Simulation summary

[r²SCAN] heavily doped ZnSe (F-43m) with 3.12% substitution of Zn by Cu ([Cu] = 6.9×10²⁰ cm⁻³), non-SOC calculation, ordered array of neutral impurities, host at its undoped r2SCAN lattice constants (remark: not checked against measurements; its carriers are neither clearly free nor bound; the valence band edge is ill-defined): computed average position of the spin-minority impurity-derived gap band with respect to the valence band top = 0.13 eV, computed E_min − EV for the minority-spin impurity band in the band gap = 0.03 eV, computed top of the minority-spin in-gap impurity band relative to the VBM = 0.24 eV, electron filling of the in-gap impurity band (minority spin) = 54 %, percentage copper character of the dopant-induced in-gap band in the minority spin channel = 38 %, total projected weight on Cu's neighbors of the in-gap impurity states in the minority spin channel = 25 %